Relaxed structures from a DFT study of Au on Al's site at the Sb core of the 30° Shockley partial in AlSb (F-43m)

They can include metastable forms and reference structures, such as a clean host or a free molecule. Learned potentials proposed many of the starting structures, and made any amorphous part.

The defect in the dipole's cell (Al287AuSb288), relaxed in r2SCAN:
576
Lattice="23.3494 -21.4254 1.0394 22.1577 21.4254 -0.9375 0 0 17.4789" pbc="T T T"
Sb 13.611 10.255 -0.401
Al 16.153 11.134 -0.262
Al 31.293 11.135 -0.33
Sb 18.725 6.688 -0.205
Sb 26.309 6.666 -0.178
Al 21.258 7.563 -0.172
Al 28.824 7.551 -0.238
Sb 21.228 10.236 -0.191
Sb 28.789 10.222 -0.243
Al 23.753 11.119 -0.187
Sb 16.183 13.817 -0.236
Al 18.722 14.7 -0.158
Al 26.268 14.679 -0.183
Sb 23.867 3.104 -0.083
Al 18.779 4.018 -0.11
Al 26.383 3.994 -0.115
Sb 23.751 13.793 -0.149
Sb 18.791 17.377 -0.067
Sb 26.288 17.352 -0.103
Al 23.997 0.432 0.047
Al 21.329 18.283 -0.041
Sb 21.485 -0.453 0.073
Al 16.547 0.468 0.088
Sb 19.13 -4.013 0.231
Al 21.644 -3.124 0.192
Sb 14.083 -0.458 0.182
Al 14.123 -3.155 0.328
Al 29.27 -3.118 0.253
Sb 34.464 -3.902 0.413
Al 11.681 -6.871 0.504
Al 34.444 -6.605 0.519
Sb 11.703 -4.239 0.517
Sb 9.133 -7.636 0.642
Al 6.632 -3.171 0.762
Al 37.026 -3.06 0.907
Sb 6.673 -0.487 0.904
Al 4.235 0.482 1.027
Sb 44.899 -0.461 1.159
Al 42.401 0.45 1.227
Sb 4.586 3.139 1.287
Sb 37.194 -0.401 1.364
Al 7.154 4 1.393
Sb 7.254 6.688 1.475
Al 37.582 4.081 1.614
Sb 37.624 6.743 1.654
Al 9.803 7.578 1.712
Sb 35.075 3.259 1.81
Al 32.587 7.616 1.804
Sb 32.568 10.276 1.83
Al 12.345 11.188 1.758
Sb 12.382 3.09 1.852
Sb 14.906 6.707 1.881
Sb 30.094 6.676 1.938
Sb 17.433 10.254 1.936
Sb 10.394 -0.675 2.007
Al 14.92 4.034 2.017
Al 30.159 4 2.005
Sb 22.524 6.671 2.021
Al 17.446 7.577 1.967
Al 25.046 7.554 2.008
Sb 25.011 10.226 1.995
Al 19.966 11.133 1.992
Al 27.53 11.109 1.951
Sb 19.979 13.81 2.029
Sb 27.517 13.779 1.985
Al 22.506 14.698 2.047
Sb 32.74 -0.451 2.119
Sb 20.07 3.115 2.084
Sb 27.652 3.105 2.072
Al 22.594 3.998 2.089
Sb 22.56 17.374 2.138
Al 25.084 18.278 2.112
Sb 25.3 -0.46 2.226
Al 27.811 0.433 2.184
Sb 17.724 -0.447 2.317
Al 20.231 0.447 2.258
Al 12.759 0.462 2.326
Sb 20.406 -18.296 2.391
Al 22.926 -17.389 2.35
Sb 22.997 -14.714 2.435
Al 25.527 -13.825 2.442
Sb 22.927 -4.015 2.383
Al 17.871 -3.12 2.417
Al 25.45 -3.13 2.384
Al 17.976 -13.804 2.503
Sb 17.98 -11.133 2.533
Sb 25.552 -11.147 2.477
Al 28.085 -10.261 2.522
Al 20.497 -10.247 2.483
Sb 20.471 -7.574 2.47
Sb 28.074 -7.582 2.497
Al 22.992 -6.688 2.45
Sb 15.371 -4.029 2.514
Sb 30.565 -4.009 2.48
Al 33.091 -3.074 2.531
Al 15.417 -6.705 2.556
Al 30.606 -6.686 2.577
Al 10.387 -3.287 2.627
Al 35.055 0.72 2.618
Sb 33.164 -11.152 2.666
Al 12.935 -10.291 2.675
Sb 12.919 -7.628 2.714
Sb 35.718 -7.541 2.735
Al 7.869 -6.763 2.841
Sb 7.875 -4.101 2.903
Al 38.268 -6.692 2.977
Al 8.091 0.454 2.98
Sb 38.326 -4.014 3.067
Al 40.889 -3.139 3.166
Sb 3.082 -0.465 3.229
Al 0.59 0.458 3.293
Sb 41.152 -0.469 3.393
Al 38.654 0.403 3.5
Sb 8.535 3.037 3.456
Sb 38.807 3.104 3.749
Sb 11.124 6.606 3.843
Al 36.368 7.61 3.86
Al 33.87 4.178 4.006
Sb 33.83 6.817 3.995
Al 13.593 7.601 4.037
Sb 13.633 10.289 3.966
Al 31.308 11.134 4.036
Au 11.062 3.905 4.068
Al 28.832 7.564 4.128
Sb 28.797 10.235 4.125
Al 16.166 11.16 4.11
Sb 16.182 13.84 4.138
Sb 16.246 3.121 4.212
Sb 31.427 3.106 4.177
Sb 18.722 6.679 4.165
Sb 26.318 6.669 4.19
Al 21.252 7.561 4.199
Sb 21.23 10.236 4.179
Al 23.755 11.123 4.184
Sb 23.764 13.8 4.219
Al 18.721 14.71 4.217
Al 26.285 14.691 4.187
Al 31.519 0.41 4.33
Sb 23.872 3.107 4.282
Al 18.782 4.004 4.25
Al 26.385 3.996 4.251
Sb 18.776 17.385 4.316
Sb 26.337 17.369 4.267
Al 21.311 18.285 4.335
Sb 21.531 -0.453 4.429
Sb 29.018 -0.461 4.414
Al 24.036 0.437 4.403
Sb 24.172 -18.29 4.53
Al 26.714 -17.389 4.537
Al 16.393 0.456 4.466
Al 19.15 -17.397 4.592
Sb 26.792 -14.711 4.627
Al 21.736 -13.821 4.628
Sb 24.259 -7.58 4.644
Sb 19.146 -4.017 4.596
Sb 26.729 -4.023 4.591
Al 21.657 -3.124 4.559
Al 29.255 -3.123 4.63
Sb 13.868 -0.466 4.601
Sb 19.218 -14.717 4.671
Al 29.336 -13.829 4.686
Sb 21.753 -11.143 4.664
Sb 29.366 -11.143 4.718
Al 16.721 -10.254 4.73
Al 24.279 -10.256 4.658
Sb 16.696 -7.584 4.724
Al 19.207 -6.689 4.657
Al 26.789 -6.697 4.669
Al 14.091 -3.135 4.689
Sb 14.215 -11.16 4.827
Al 31.907 -10.249 4.837
Sb 31.918 -7.552 4.786
Sb 34.484 -3.901 4.779
Al 11.623 -6.697 4.881
Al 34.452 -6.607 4.888
Sb 11.585 -4.001 4.898
Sb 9.128 -7.623 5.01
Al 6.705 -3.169 5.141
Sb 6.97 -0.493 5.245
Al 35.115 0.719 5.233
Al 37.067 -3.095 5.257
Al 4.451 0.45 5.367
Sb 44.821 -0.458 5.554
Al 42.323 0.453 5.634
Sb 4.678 3.123 5.648
Sb 37.431 -0.469 5.713
Al 7.267 3.984 5.673
Sb 7.283 6.67 5.813
Al 37.608 4.083 5.953
Sb 37.632 6.744 6.024
Al 9.838 7.524 6.009
Sb 35.118 3.235 6.134
Al 12.35 11.185 6.125
Sb 12.457 3.006 6.216
Sb 14.897 6.662 6.234
Al 32.58 7.626 6.207
Sb 32.566 10.283 6.214
Al 30.147 4.006 6.343
Sb 30.088 6.681 6.308
Al 17.43 7.56 6.333
Sb 17.43 10.242 6.302
Al 27.53 11.106 6.322
Sb 20.08 3.117 6.449
Sb 27.643 3.106 6.443
Al 14.945 3.972 6.391
Sb 22.528 6.671 6.388
Al 25.049 7.553 6.374
Sb 25.012 10.225 6.364
Al 19.963 11.126 6.361
Sb 19.983 13.804 6.395
Sb 27.515 13.775 6.361
Al 22.51 14.697 6.412
Sb 32.96 -0.391 6.473
Al 22.6 3.999 6.457
Sb 22.569 17.375 6.496
Al 25.092 18.286 6.467
Sb 17.753 -0.453 6.612
Sb 25.267 -0.462 6.617
Al 20.253 0.448 6.59
Al 27.767 0.434 6.585
Al 22.916 -17.386 6.723
Sb 20.39 -18.293 6.765
Sb 22.994 -14.71 6.805
Al 25.524 -13.816 6.809
Sb 25.553 -11.138 6.845
Sb 20.467 -7.572 6.847
Al 22.988 -6.689 6.824
Sb 22.921 -4.016 6.759
Sb 30.589 -3.987 6.844
Al 17.874 -3.124 6.771
Al 25.442 -3.131 6.758
Al 17.981 -13.8 6.87
Sb 17.98 -11.13 6.908
Al 28.088 -10.254 6.891
Al 20.496 -10.246 6.855
Sb 28.083 -7.572 6.866
Al 15.424 -6.712 6.91
Al 30.618 -6.671 6.945
Sb 15.376 -4.04 6.852
Al 33.122 -3.04 6.889
Al 12.699 0.443 6.879
Sb 33.183 -11.189 7.035
Al 12.935 -10.294 7.011
Sb 12.923 -7.633 7.008
Sb 35.714 -7.543 7.112
Al 7.868 -6.774 7.222
Al 10.374 -3.279 7.203
Sb 7.866 -4.116 7.314
Al 38.262 -6.689 7.36
Sb 38.307 -4.008 7.466
Al 40.868 -3.129 7.55
Sb 3.123 -0.454 7.521
Al 8.015 0.482 7.547
Al 0.627 0.461 7.608
Sb 10.383 -0.666 7.822
Sb 41.058 -0.452 7.816
Sb 8.487 3.11 7.921
Al 38.552 0.477 7.961
Sb 38.79 3.151 8.134
Al 36.364 7.616 8.226
Al 11.088 3.903 8.304
Al 33.867 4.055 8.348
Sb 11.08 6.608 8.257
Sb 13.615 10.251 8.334
Sb 33.855 6.726 8.353
Al 13.612 7.554 8.391
Al 31.294 11.133 8.41
Sb 31.39 3.133 8.535
Sb 18.731 6.687 8.531
Al 28.824 7.55 8.502
Sb 21.231 10.24 8.549
Sb 28.79 10.222 8.497
Al 16.155 11.134 8.475
Sb 16.184 13.816 8.503
Al 31.604 0.47 8.617
Sb 16.304 3.113 8.584
Al 18.815 4.014 8.626
Al 26.382 3.995 8.625
Sb 26.309 6.667 8.562
Al 21.259 7.565 8.566
Al 23.756 11.123 8.554
Sb 23.756 13.798 8.591
Al 18.723 14.7 8.581
Al 26.274 14.687 8.557
Sb 26.3 17.362 8.639
Sb 29.095 -0.451 8.748
Sb 23.868 3.105 8.656
Sb 18.792 17.377 8.672
Al 21.33 18.284 8.698
Sb 21.485 -0.451 8.811
Al 23.996 0.434 8.787
Al 16.578 0.456 8.817
Sb 24.193 -18.288 8.88
Al 26.739 -17.391 8.881
Al 21.642 -3.122 8.931
Sb 14.136 -0.517 8.925
Al 19.15 -17.389 8.971
Sb 19.217 -14.711 9.043
Sb 26.803 -14.714 8.98
Al 21.736 -13.818 8.999
Al 29.353 -13.847 9.038
Sb 21.756 -11.14 9.034
Al 24.282 -10.253 9.028
Sb 24.265 -7.576 9.012
Al 19.193 -6.686 9.03
Al 26.794 -6.691 9.036
Sb 19.128 -4.011 8.969
Sb 26.739 -4.015 8.958
Al 29.268 -3.118 8.993
Sb 29.371 -11.158 9.078
Al 16.708 -10.253 9.101
Sb 16.679 -7.581 9.099
Al 14.148 -3.188 9.065
Sb 14.192 -11.139 9.197
Al 31.91 -10.265 9.2
Sb 31.917 -7.565 9.152
Al 11.684 -6.873 9.244
Sb 34.464 -3.905 9.154
Al 34.446 -6.609 9.261
Sb 11.712 -4.244 9.255
Sb 9.136 -7.639 9.383
Al 6.645 -3.152 9.508
Al 37.026 -3.062 9.647
Sb 6.701 -0.459 9.66
Al 4.252 0.484 9.772
Sb 44.899 -0.46 9.897
Al 42.401 0.45 9.966
Sb 4.62 3.141 10.04
Sb 37.193 -0.402 10.103
Al 7.193 4.007 10.1
Sb 7.248 6.687 10.211
Al 37.58 4.081 10.353
Sb 37.623 6.743 10.394
Al 9.802 7.538 10.412
Sb 35.074 3.258 10.548
Al 32.587 7.614 10.544
Al 12.348 11.173 10.494
Sb 12.447 3.068 10.582
Sb 14.912 6.683 10.608
Sb 32.569 10.273 10.57
Sb 10.435 -0.676 10.744
Al 14.971 4.005 10.714
Al 30.157 4 10.746
Sb 30.094 6.675 10.678
Al 17.447 7.569 10.701
Al 25.047 7.555 10.748
Sb 17.43 10.248 10.674
Sb 25.013 10.228 10.735
Al 19.963 11.13 10.731
Al 27.531 11.111 10.69
Sb 27.52 13.782 10.724
Sb 20.084 3.115 10.833
Sb 27.65 3.106 10.814
Al 22.603 4 10.835
Sb 22.525 6.672 10.76
Sb 19.978 13.808 10.769
Al 22.506 14.698 10.786
Sb 32.739 -0.452 10.859
Al 27.808 0.434 10.924
Sb 22.559 17.374 10.876
Al 25.083 18.28 10.85
Sb 25.296 -0.458 10.967
Al 12.82 0.443 11.018
Al 20.24 0.447 11.003
Sb 20.41 -18.295 11.125
Al 22.933 -17.388 11.083
Sb 22.924 -4.012 11.123
Al 25.447 -3.129 11.124
Sb 17.736 -0.45 11.061
Sb 23.002 -14.713 11.169
Al 17.975 -13.801 11.243
Al 25.533 -13.826 11.173
Sb 25.553 -11.147 11.211
Al 20.494 -10.245 11.222
Sb 20.468 -7.571 11.211
Sb 28.075 -7.586 11.233
Al 22.989 -6.686 11.19
Sb 30.565 -4.013 11.216
Al 17.876 -3.122 11.161
Sb 17.977 -11.13 11.275
Al 28.087 -10.265 11.254
Al 15.421 -6.713 11.302
Al 30.608 -6.692 11.313
Sb 15.38 -4.041 11.264
Al 33.091 -3.075 11.271
Sb 33.173 -11.186 11.413
Al 12.936 -10.293 11.415
Al 10.398 -3.288 11.365
Al 35.054 0.719 11.357
Sb 12.921 -7.631 11.454
Sb 35.717 -7.554 11.477
Al 7.873 -6.761 11.579
Sb 7.884 -4.097 11.642
Al 38.266 -6.699 11.717
Al 8.159 0.454 11.734
Sb 38.324 -4.019 11.806
Al 40.887 -3.142 11.904
Sb 3.081 -0.462 11.965
Al 0.588 0.458 12.031
Sb 41.15 -0.471 12.13
Al 38.653 0.402 12.239
Sb 8.5 3.082 12.284
Sb 38.806 3.103 12.485
Sb 11.075 6.616 12.641
Al 36.369 7.609 12.6
Al 11.072 3.913 12.692
Al 33.87 4.177 12.745
Sb 33.831 6.816 12.735
Sb 13.612 10.251 12.708
Al 13.609 7.554 12.767
Al 16.151 11.138 12.847
Al 31.309 11.133 12.774
Sb 16.25 3.115 12.947
Sb 31.427 3.106 12.916
Sb 18.722 6.678 12.904
Sb 26.318 6.669 12.929
Al 21.253 7.56 12.937
Al 28.832 7.563 12.868
Sb 21.229 10.236 12.918
Sb 28.797 10.235 12.864
Al 23.755 11.124 12.923
Sb 16.172 13.822 12.878
Al 26.287 14.693 12.925
Sb 23.872 3.107 13.029
Al 18.786 4.004 12.993
Al 26.384 3.996 12.996
Sb 23.765 13.801 12.959
Al 18.713 14.7 12.956
Sb 26.339 17.373 13.005
Al 24.036 0.437 13.148
Al 31.519 0.41 13.069
Sb 18.77 17.377 13.054
Al 21.306 18.281 13.073
Sb 21.531 -0.452 13.178
Sb 29.018 -0.462 13.151
Al 16.4 0.451 13.209
Sb 24.169 -18.289 13.264
Al 19.15 -17.396 13.327
Al 26.707 -17.386 13.271
Sb 19.146 -4.014 13.344
Sb 26.729 -4.025 13.328
Al 21.658 -3.124 13.304
Sb 13.872 -0.467 13.331
Sb 19.22 -14.717 13.407
Sb 26.787 -14.709 13.364
Al 21.738 -13.821 13.364
Al 29.328 -13.825 13.428
Sb 21.754 -11.143 13.401
Al 24.279 -10.256 13.394
Sb 24.259 -7.58 13.38
Al 19.207 -6.688 13.402
Al 26.789 -6.699 13.405
Al 14.093 -3.138 13.431
Al 29.255 -3.124 13.367
Sb 29.363 -11.142 13.455
Al 16.721 -10.254 13.475
Sb 16.696 -7.583 13.474
Sb 31.919 -7.558 13.521
Sb 34.484 -3.905 13.518
Sb 14.216 -11.16 13.568
Al 31.905 -10.254 13.573
Al 11.624 -6.7 13.62
Al 34.452 -6.611 13.626
Sb 11.587 -4.003 13.638
Sb 9.13 -7.625 13.748
Al 6.707 -3.161 13.872
Al 37.067 -3.097 13.996
Sb 6.971 -0.478 13.973
Al 35.115 0.718 13.972
Al 4.443 0.452 14.105
Sb 44.816 -0.462 14.289
Al 42.319 0.452 14.371
Sb 4.634 3.126 14.4
Sb 37.431 -0.471 14.452
Al 7.189 4.005 14.46
Sb 7.248 6.688 14.575
Al 37.61 4.082 14.692
Sb 37.633 6.744 14.763
Al 9.793 7.553 14.788
Sb 35.12 3.235 14.873
Al 32.581 7.626 14.947
Al 12.344 11.178 14.866
Sb 12.386 3.05 14.988
Sb 14.893 6.67 14.986
Sb 30.089 6.681 15.047
Sb 17.425 10.24 15.042
Sb 32.566 10.284 14.953
Al 14.93 3.987 15.098
Al 30.149 4.006 15.083
Sb 22.526 6.67 15.128
Al 17.435 7.56 15.073
Al 25.048 7.552 15.114
Sb 25.011 10.224 15.103
Al 19.96 11.123 15.099
Al 27.529 11.105 15.06
Sb 19.979 13.801 15.133
Sb 27.513 13.774 15.099
Sb 32.96 -0.39 15.211
Sb 20.065 3.117 15.199
Sb 27.645 3.105 15.183
Al 22.593 3.999 15.204
Al 22.507 14.695 15.15
Sb 22.564 17.372 15.233
Al 25.087 18.282 15.203
Al 20.246 0.448 15.338
Al 27.77 0.432 15.325
Sb 25.27 -0.465 15.359
Sb 17.741 -0.446 15.367
Sb 20.383 -18.294 15.5
Al 22.905 -17.386 15.456
Sb 22.992 -14.71 15.542
Sb 22.925 -4.018 15.5
Al 17.871 -3.121 15.518
Al 25.445 -3.134 15.497
Al 17.983 -13.803 15.61
Al 25.52 -13.814 15.55
Sb 17.983 -11.132 15.649
Sb 25.551 -11.137 15.582
Al 28.086 -10.252 15.631
Al 20.499 -10.248 15.595
Sb 20.47 -7.574 15.587
Sb 28.083 -7.571 15.603
Al 22.991 -6.692 15.564
Sb 15.368 -4.023 15.604
Sb 30.589 -3.985 15.579
Al 33.122 -3.039 15.626
Al 12.649 0.431 15.57
Sb 12.922 -7.631 15.749
Al 15.42 -6.703 15.658
Al 30.617 -6.667 15.678
Sb 33.168 -11.175 15.784
Al 12.936 -10.293 15.752
Sb 35.712 -7.55 15.85
Al 10.368 -3.284 15.938
Al 7.867 -6.777 15.956
Sb 7.861 -4.119 16.045
Al 38.259 -6.693 16.099
Sb 38.306 -4.012 16.205
Al 40.866 -3.131 16.288
Sb 3.113 -0.458 16.254
Al 0.618 0.459 16.344
Al 7.992 0.482 16.289
Sb 10.358 -0.669 16.561
Sb 41.058 -0.454 16.555
Al 38.552 0.477 16.7
Sb 8.434 3.113 16.674
Sb 38.79 3.151 16.873
Sb 11.054 6.643 17.019
Al 36.365 7.615 16.966
Al 11.008 3.948 17.089
Al 33.87 4.056 17.087
Sb 33.856 6.727 17.093
Al 13.598 7.559 17.144
Sb 16.238 3.125 17.326
Sb 31.393 3.134 17.275
Al 31.606 0.471 17.355
Sb 29.098 -0.451 17.487
Sb 24.165 -18.289 17.62
Al 26.698 -17.385 17.623
Al 19.15 -17.391 17.71
Sb 26.789 -14.709 17.726
Al 21.737 -13.82 17.74
Sb 26.742 -4.016 17.697
Sb 19.218 -14.713 17.783
Al 29.335 -13.834 17.804
Sb 21.759 -11.143 17.774
Sb 29.363 -11.146 17.823
Al 16.709 -10.254 17.841
Al 24.283 -10.254 17.77
Sb 16.68 -7.579 17.839
Sb 24.268 -7.578 17.752
Al 19.195 -6.688 17.77
Al 26.796 -6.692 17.776
Sb 14.193 -11.139 17.937
Al 31.898 -10.24 17.94
Sb 31.91 -7.547 17.89
